DFT results

When Ni on La's site in hexagonal La2O3 (space group P-3m1) (charge +1, spin 2, about Cs symmetry, nucleus: La with 7 O at 2.35 to 2.79 Å, 3.93 Å from the atom with the most spin, mean of 2 alike) is calculated with HSE (remark: hardly checked against measurements for such a metal; a lower, rearranged state exists; the isotropic part lacks core polarization), the ¹³⁹La isotropic hyperfine coupling constant is 4.62 MHz and the lanthanum-139 axial hyperfine parameter b (with A∥ = a + 2b) is 0.95 MHz.